Computed values

Formula	Space group	System	Theory	Theoretical direct gap Eg,dir [eV]
BiLa2O4Te2Y	#38	-1% uniaxial strain along [010]	OFR2	1.501